Calculated properties

BN (Fm-3m)
functional: GW (G0W0@PBE)
calculated band gap: 1.66 eV
lab value: BN (hexagonal, P63/mmc): band gap = 5.97 eV (single crystal)

ordered Na0.25Rb0.75H (Pmmm), uniaxial strain ε = -1% along [010]
functional: PBE
energy relative to the unstrained cell: 0.378 meV/atom
uniaxial stress, positive in tension: -0.264 GPa

Sr2TiZrO6 (P4/mmm)
functional: PBEsol
density: 5.228 g/cm³
mean distance to the nearest neighbour: 2.134 Å
lattice constant a: 4.036 Å
lattice constant c: 8.002 Å
mean distance from the Ti site to its 6 nearest neighbours: 1.981 Å

BiSbTe3, sheet
functional: PBE
electron affinity: 4.30 eV